Crystal	Method	Nearest-neighbour C_ads–Al_surf distance [angstrom]	Longest C–C bond in the adsorbed species [angstrom]	Adsorbate C–H bond length [angstrom]
CH₃CC adsorbed on Al/Cu-terminated η2-CuAl(001) (axes b < c < a)	rev-vdW-DF2	2.00	1.46	1.10